Simulation summary

Cs3CeNd2S6 (C2/m)
functional: r2SCAN+rVV10
formation energy from the elements: -2.13 eV atom⁻¹

CrFe11Si4 (R-3m)
functional: r2SCAN
formation energy from the elements: -0.17 eV atom⁻¹